Simulation summary

Task: estimate the PBEsol + SOC + Landauer transport result for fcc Ir Σ27 (1 -4 1)/(-11 -4 5) asymmetric grain boundary (θ = 35.4°) with interstitial C (rank 105 among 148 sites, lowest MLIP energy first, solute density 1.06 nm⁻²) (remark: the same calculation in r2SCAN missed its lab check on pure metals' clean boundaries).
Answer: additional specific resistance due to the solute 0.057 fΩ m², RA product 0.706 fΩ m², average electron reflection coefficient, incident from the (1 -4 1) grain 57.8 %, average electron reflection coefficient, incident from the (-11 -4 5) grain 57.5 % and Landauer conductance per unit cross-sectional area 0.8174 ×10¹⁵ S/m²

Task: estimate the LDA + Landauer transport result for RuAl (CsCl structure) Σ3 (111)[1-10] STGB containing Ni substituted for Al (solute coverage of 3.24 nm⁻²) (remark: the same calculation in r2SCAN missed its lab check on pure metals' clean boundaries; may not be converged; its magnetic state is unsure).
Answer: additional specific resistance due to the solute 0.37 fΩ m², RA product 1.86 fΩ m², average reflection probability R 72.0 % and Landauer conductance per unit cross-sectional area 0.3877 ×10¹⁵ S/m²

Task: estimate the r²SCAN + Landauer transport result for Cl at the Σ5 (310)[001] symmetric tilt boundary in body-centred cubic W (substituted for W, areal solute concentration 3.15 atoms/nm²) (remark: this method missed its lab check on pure metals' clean boundaries; the solute changed the boundary's structure; may not be converged).
Answer: additional specific resistance due to the solute 0.51 fΩ m², RA product 1.65 fΩ m², average reflection probability R 58.9 % and Landauer conductance per unit cross-sectional area 0.3574 ×10¹⁵ S/m²

Q: What does r²SCAN + Landauer transport give for Mo substituting for Ti at the (113) twin boundary in C54 TiSi2 (1.4 solute atoms per nm², with a the shortest axis and c the longest) (remark: this method missed its lab check on pure metals' clean boundaries; the solute hardly binds there; the solute's site lies off the boundary plane; may not be converged)?
A: The additional specific resistance due to the solute is 0.25 fΩ m², the RA product is 1.92 fΩ m², the average reflection probability R is 53.6 % and the Landauer conductance per unit cross-sectional area is 0.2789 ×10¹⁵ S/m².

Q: What does PBEsol + Landauer transport give for copper substituted for silicon at the (111) twin boundary in MnP-structured NiSi (solute coverage of 0.88 nm⁻²) (remark: the same calculation in r2SCAN missed its lab check on pure metals' clean boundaries; the solute hardly binds there; the solute's site lies off the boundary plane; may not be converged)?
A: The additional specific resistance due to the solute is 0.070 fΩ m², the RA product is 1.54 fΩ m², the average reflection probability R is 48.9 % and the Landauer conductance per unit cross-sectional area is 0.3173 ×10¹⁵ S/m².

Task: estimate the PBEsol + Landauer transport result for Ti in the Cu (fcc) Σ7 (111) twist grain boundary (substituted for Cu, areal solute concentration 2.58 atoms/nm²) (remark: the same calculation in r2SCAN missed its lab check on pure metals' clean boundaries; the solute changed the boundary's structure; may not be converged).
Answer: additional specific resistance due to the solute 0.333 fΩ m², RA product 0.439 fΩ m², average reflection probability R 32.8 % and Landauer conductance per unit cross-sectional area 0.7481 ×10¹⁵ S/m²

Q: What does r²SCAN + Landauer transport give for Ti at the Σ19 (331)[1-10] symmetric tilt grain boundary in fcc Al (substituting for Al, 5.75 solute atoms per nm²) (remark: this method missed its lab check on pure metals' clean boundaries; may not be converged)?
A: The additional specific resistance due to the solute is 0.698 fΩ m², the RA product is 1.07 fΩ m², the average reflection probability R is 59.5 % and the Landauer conductance per unit cross-sectional area is 0.5555 ×10¹⁵ S/m².

Q: What does PBEsol + Landauer transport give for P at the Σ11(113)[1-10] STGB in bcc Mo (substituted for Mo, areal solute concentration 1.01 atoms/nm²) (remark: the same calculation in r2SCAN missed its lab check on pure metals' clean boundaries; may not be converged)?
A: The additional specific resistance due to the solute is 0.024 fΩ m², the RA product is 0.841 fΩ m², the average reflection probability R is 51.4 % and the Landauer conductance per unit cross-sectional area is 0.6119 ×10¹⁵ S/m².

Q: What does r²SCAN + Landauer transport give for ruthenium substituted on the Al sublattice at the symmetric (112)[1-10] tilt grain boundary in θ-CuAl2 (solute coverage of 1.21 nm⁻²) (remark: this method missed its lab check on pure metals' clean boundaries; may include another fault beside the boundary; a lower structure may exist; a lower, rearranged form isn't counted; may not be converged)?
A: The additional specific resistance due to the solute is 0.197 fΩ m², the RA product is 0.785 fΩ m², the average reflection probability R is 43.8 % and the Landauer conductance per unit cross-sectional area is 0.5585 ×10¹⁵ S/m².